DFT results

r2SCAN predicts that an O atom (bonded to 2 In and 2 Zn; 3.03 Å from the defect) at interstitial H (charge +1; as a hydroxyl; nearest metals Ga at 2.4 Å, In at 2.7 Å, Ga at 2.8 Å, In at 2.8 Å and In at 2.8 Å) in amorphous In-Ga-Zn oxide (In:Ga:Zn = 4:2:3) (remark: such values missed their lab check; a learned potential made the glass) has a C_Q(¹⁷O) of -2.65 MHz and an EFG asymmetry parameter η of 0.84.